| compound | symmetry | functional | formation energy [eV per atom] | experiment |
|---|---|---|---|---|
| orthorhombic GeS | Pnma | HSE06+D3 | -0.32 | formation enthalpy = -69 kJ/mol (orthorhombic) |
| C4 Ta4 W1 | Pnma, No. 62 | DFT (r2SCAN) | -0.58 | - |